First-principles data

compound	case	theory	remark	result
Ga atom occupying an Ti site in amorphous Ru$_{50}$Ti$_{50}$	mean over sites	r2SCAN	not checked against measurements; a learned potential made the glass; only 1 site gave a value; sites were chosen for an easy hop of the host's atom	solute–vacancy binding energy for an adjacent Ti vacancy (positive = attraction) 0.12 eV; migration barrier into a neighboring Ti vacancy 1.04 eV
Pt atom occupying an Ti site in amorphous Ti$_{35}$Al$_{15}$N$_{50}$	mean over sites	r2SCAN	not checked against measurements; a learned potential made the glass; some hops differ from the host atom's; only 1 site gave a value; sites were chosen for an easy hop of the host's atom	solute–vacancy binding energy for an adjacent Ti vacancy (positive = attraction) -0.22 eV; vacancy-hop activation energy relative to Ti self-diffusion (migration barrier difference minus binding energy) 0.55 eV
Ag atom occupying an Ti site in amorphous Ti$_{47}$N$_{33}$O$_{20}$	mean over sites	RPBE on r2SCAN geometries	not checked against measurements; a learned potential made the glass; some hops don't start from their lowest state; some hops differ from the host atom's; only 2 sites gave a value; sites were chosen for an easy hop of the host's atom	solute–vacancy binding energy for an adjacent Ti vacancy (positive = attraction) -0.24 eV